First-principles data

r2SCAN+rVV10 run on amorphous 65.3In₂O₃–21.5WO₃–13.2SiO₂ (mol%) (remark: a learned potential made the glass) finished: Cahill minimum lattice thermal conductivity at 300 K = 0.82 W/mK, high-T Cahill-Watson-Pohl minimum thermal conductivity = 0.90 W/mK, longitudinal sound velocity = 4.50 km s⁻¹, vT = 2.30 km s⁻¹
r2SCAN+rVV10 run on amorphous 68.2SiO₂–17.6Nb₂O₅–8.2ZrO₂–5.9TiO₂ (mol%) (remark: a learned potential made the glass) finished: Cahill minimum lattice thermal conductivity at 300 K = 0.92 W/mK, high-T Cahill-Watson-Pohl minimum thermal conductivity = 1.0 W/mK, longitudinal sound velocity = 4.97 km s⁻¹, vT = 2.91 km s⁻¹
r2SCAN+rVV10 run on amorphous Si30Sn27Ga23In20 oxide (remark: a learned potential made the glass) finished: Cahill minimum lattice thermal conductivity at 300 K = 0.94 W/mK, high-T Cahill-Watson-Pohl minimum thermal conductivity = 1.0 W/mK, longitudinal sound velocity = 5.00 km s⁻¹, vT = 2.61 km s⁻¹
r2SCAN+rVV10 run on a-Ge₁₃Ga₇Te₈₀ (remark: a learned potential made the glass; its conductivities tend to be high) finished: Cahill minimum lattice thermal conductivity at 300 K = 0.24 W/mK, high-T Cahill-Watson-Pohl minimum thermal conductivity = 0.24 W/mK, longitudinal sound velocity = 2.25 km s⁻¹, vT = 1.22 km s⁻¹